Computed values

## Li2CN2 (lithium carbodiimide) (space group I4/mmm), (100) facet, 7.3 Å film
PET-OMAD-S (machine-learned potential) results
surface energy γ: 0.39 J/m^2

## ScZr2Au6 (space group C2/m), (010) facet, 23.0 Å film
vdW-DF3-opt2 results
remark: doubtful: it includes the strain energy of another functional's geometry
surface energy γ: 1.22 J/m^2